Simulation summary

At the scalar-relativistic MP2 level, an isolated Cr⁰–Ni⁰ atom pair (lowest electronic state found, relative to the separated-atom limit) (remark: not checked against measurements) shows an interaction energy (1.4 Å apart) of 7.187 eV and an interaction energy (2 Å apart) of -0.463 eV.
According to scalar-relativistic r2SCAN, an isolated Mo⁰–Bi⁰ atom pair (lowest electronic state found, relative to the separated-atom limit) (remark: not checked against measurements; lacks spin-orbit coupling, which matters here) has an interaction energy (2 Å apart) of 3.303 eV, an interaction energy (2.2 Å apart) of -0.081 eV and an interaction energy (2.4 Å apart) of -1.361 eV.
At the scalar-relativistic ωB97M-V level, an isolated Sn⁰–Ir⁰ atom pair (lowest electronic state found, relative to the separated-atom limit) (remark: not checked against measurements) shows an interaction energy (0.9 Å apart) of 478.4 eV and an interaction energy (1 Å apart) of 302.6 eV.
At the scalar-relativistic PBE0 level, an isolated Ga⁰–Sr⁰ atom pair (lowest electronic state found, relative to the separated-atom limit) (remark: not checked against measurements) shows an interaction energy (0.6 Å apart) of 1058.2 eV, an interaction energy (0.7 Å apart) of 584.2 eV, an interaction energy (0.8 Å apart) of 342.9 eV, an interaction energy (0.9 Å apart) of 213.6 eV, an interaction energy (1 Å apart) of 139.0 eV and an interaction energy (1.1 Å apart) of 92.72 eV.